Computed values

Task: estimate the r²SCAN result for PdCr3O8 (C2/m, no. 12).
Answer: calculated band-gap energy 0.00 eV

Q: What does DD-r2SCANH with spin-orbit coupling give for PbZrF6 (Cmme, no. 67)?
A: The calculated band-gap energy is 7.90 eV.

Task: estimate the r²SCAN result for Rh2S3 (Pbcn, no. 60).
Answer: calculated band-gap energy 0.46 eV
Measurements on it find a band gap of 0.8 eV (orthorhombic, thermal gap).

Task: estimate the DD-r2SCANH with spin-orbit coupling result for Li2BaSnS4 (I-42m, no. 121).
Answer: calculated band-gap energy 4.31 eV
In the lab, it shows a band gap of 3.07 eV (tetragonal).

Task: estimate the HSE06 result for KCuCl3 (C2/m, no. 12).
Answer: calculated band-gap energy 2.49 eV

Q: What does HSE06 give for GaThI (P-3m1, no. 164)?
A: The calculated band-gap energy is 0.00 eV.

Task: estimate the r²SCAN result for LiIn2SbTe2 (I-4m2, no. 119).
Answer: calculated band-gap energy 0.78 eV

Task: estimate the HSEsol result for NaGaS2 (I-42d).
Answer: calculated band-gap energy 3.78 eV

Task: estimate the r²SCAN result for H2SiO2 (P4_12_12, no. 92).
Answer: calculated band-gap energy 7.71 eV

Task: estimate the DD-r2SCANH with spin-orbit coupling result for LuBiO2I2 (P4mm, no. 99).
Answer: calculated band-gap energy 2.70 eV

Q: What does HSE06 give for NdAgSe2 (R-3m, no. 166) (remark: 4f levels left out)?
A: The calculated band-gap energy is 2.26 eV.

Q: What does r2SCAN+rVV10 give for Cs6Te2BrCl (P4mm, no. 99)?
A: The calculated band-gap energy is 2.20 eV.